First-principles data

* amorphous In-Zn mixed oxide with a molar In-to-Zn ratio of 1:5, O atom (bonded to 4 Zn; 2.91 Å from the defect) at an O vacancy holding one H (charge -1; as H on metal; the missing O was bonded to 1 In and 3 Zn; nearest metals Zn at 1.6 Å, Zn at 1.9 Å, In at 2.1 Å, Zn at 2.5 Å and Zn at 3.1 Å): r²SCAN (remark: not checked against measurements; a learned potential made the glass; it may ionize in a larger cell; metals trap two of the electrons, and in HSE06 such forms are almost never as stable as charge +1; without the cell's charged background, about 0.2 eV higher per unit of positive charge; with the core hole its sign may differ) initial-state contribution to the O 1s binding energy shift from the average over O atoms in the defect-free film -0.32 eV, defect-induced initial-state shift in the O 1s binding energy of the same atom -0.06 eV